Calculated properties

SiH3(NEt2) adsorbed on amorphous SiO2 with 4.1 OH per nm², molecular adsorption, coverage 0.69 nm⁻² by HSE06-D3//r²SCAN+rVV10 (remark: the same calculation in r2SCAN+rVV10 missed its lab check; one small patch, and a learned potential made the glass; the surface is metastable, as it has a lower form) → adsorbate binding energy Eb (more negative = stronger binding) -0.98 eV